Calculations on CdI$_{2}$O$_{2}$Sn$_{2}$ (space group C2/m) with r2SCAN+rVV10 yield a mean distance from the Sn site to its 3 nearest neighbours of 2.246 Å.
Calculations on Sn2ZnO2Cl2 (space group C2/m) with hybrid DFT (HSE06) yield a mean distance from the Sn site to its 3 nearest neighbours of 2.219 Å.
With DFT (r2SCAN), we obtain for Sn6AlGa2N3 (space group C2/m) a mean distance from the Sn site to its 3 nearest neighbours of 2.391 Å.